Simulation summary

r2SCAN predicts that the Sc2Mn3Co (001) surface (Cmcm) has an electron work function of 3.0 eV. r2SCAN gives the (110) surface of Nb5ZnSb2 (I4/mcm) an electron work function of 4.3 eV. r2SCAN+rVV10 gives the EuZn2Sb2 (10-12) surface (P-3m1) an electron work function of 4.0 eV. PBEsol predicts that the (103) surface of LaNi2P2 (I4/mmm) (no spin) has an electron work function of 3.6 eV. r2SCAN predicts that the (110) surface of Ba2CuSn3 (Fmmm) has an electron work function of 3.4 eV. RPBE predicts that the Fe2Co3Ga (10-14) surface (P-3m1) has an electron work function of 4.6 eV. r2SCAN predicts that the RbCoNiAl9 (11-20) surface (P-6m2) (no spin) has an electron work function of 3.9 eV. RPBE gives the AgSnSe2 (11-20) surface (R-3m) an electron work function of 4.7 eV.